Simulation summary

Task: estimate the r2SCAN result for Li10Ti3Si2O15 (space group Cc).
Answer: net spin moment 0.0 μB/atom

Q: What does r2SCAN+rVV10 give for MoCl3 (space group P-62m)?
A: The net spin moment is 0.0 μB/atom.

Q: What does HSEsol give for cubic CsSnCl3 (space group Pm-3m)?
A: The net spin moment is 0.0 μB/atom.

Task: estimate the r2SCAN+rVV10 result for NaCdSb (space group Pnma).
Answer: net spin moment 0.0 μB/atom

Q: What does r2SCAN+rVV10 give for Bi3O2NBr2 (space group Imm2)?
A: The net spin moment is 0.0 μB/atom.

Q: What does r2SCAN give for Co4InAs3 (space group Imm2)?
A: The net spin moment is 0.0 μB/atom.

Q: What does PBE give for Ta2W8Al5 (space group Cmmm)?
A: The net spin moment is 0.0 μB/atom.

Task: estimate the r2SCAN+U result for AlWF6 (space group P-1).
Answer: net spin moment 0.0 μB/atom

Task: estimate the r2SCAN result for Na3Tl2OsO6 (space group C2/m).
Answer: net spin moment 0.1 μB/atom

Task: estimate the r2SCAN result for Cs2NpF6 (space group P-3m1).
Answer: net spin moment 0.0 μB/atom

Task: estimate the r2SCAN+rVV10 result for CsSbCl6 (space group R-3m).
Answer: net spin moment 0.0 μB/atom

Q: What does vdW-DF-cx give for LiSnN (space group P3m1)?
A: The net spin moment is 0.0 μB/atom.

Q: What does r2SCAN give for Fe2ReO6 (space group P4_2/mnm)?
A: The net spin moment is 0.0 μB/atom.

Q: What does r2SCAN give for Li2LaTa2O7 (space group I4/mmm)?
A: The net spin moment is 0.0 μB/atom.

Task: estimate the r2SCAN result for CaFePH (space group P4/nmm).
Answer: net spin moment 0.0 μB/atom

Q: What does PBE give for CsCa4Bi3 (space group P4/mmm)?
A: The net spin moment is 0.0 μB/atom.

Q: What does r2SCAN+U+rVV10 give for WIF2 (space group Cmcm)?
A: The net spin moment is 0.0 μB/atom.

Q: What does r2SCAN give for PrRuTcO6 (space group P312) (remark: 4f moments left out)?
A: The net spin moment is 0.0 μB/atom.

Q: What does r2SCAN+rVV10 give for Cd3Si13P12Cl10 (space group P-3)?
A: The net spin moment is 0.0 μB/atom.

Task: estimate the PBE result for La3RuI3 (space group P2_1/m).
Answer: net spin moment 0.0 μB/atom

Task: estimate the HSE06 result for AgBr (space group P3m1).
Answer: net spin moment 0.0 μB/atom

Q: What does r2SCAN give for Gd4Cd2As5 (space group P-3m1)?
A: The net spin moment is 0.0 μB/atom.

Q: What does HSEsol give for KNaS (space group Pnma)?
A: The net spin moment is 0.0 μB/atom.

Q: What does PBE give for SiO2 (space group P6_1)?
A: The net spin moment is 0.0 μB/atom.